- clean GaP(001)-2×4 with mixed dimers, reaction InCl(g) → InCl* (adsorption of a growth species), lateral cell size 2.36 nm²: r²SCAN+rVV10 shortest bond from the adsorbed In to the surface's Ga 3.09 Å, shortest bond from the adsorbed In to the surface's P 3.18 Å, shortest bond from the adsorbed Cl to the surface's Ga 2.34 Å